| Crystal | System | Functional | Remark | Result |
|---|---|---|---|---|
| clean (100) surface of TiN | reaction [C4H9S]* + InMe3 → Me* + [C4H9S]InMe2 (InMe3 = trimethylindium) at a full inhibitor layer of butanethiol (bound by BuSH → C4H9S* + ½ H2; 5.6 per nm²), 1.78 nm² surface unit cell, gas-phase pressure of 10 Pa | transition-state theory on optB88-vdW//r2SCAN+rVV10 | not checked against measurements; from a constrained structure, not a true saddle; the constraint may raise the top; the reference layer relaxed to a lower form; with estimated vibrations | log10 of the reaction probability per collision (250 °C) -21.6 |
| bare Mo(110) | reaction MoO2Cl2 → MoOCl2* + O* at a full inhibitor layer of (dimethylamino)dimethyl(octyl)silane (bound by SiMe2(nOct)(NMe2) → SiC12H28N* + ½ H2; 2.6 per nm²), 1.54 nm² cell, gas at 10 Pa | transition-state theory on r2SCAN+rVV10 | not checked against measurements; from a constrained structure, not a true saddle; the top may be a constrained point on the way into the layer; with estimated vibrations | log10 of the reaction probability per collision (400 °C) -1.1 |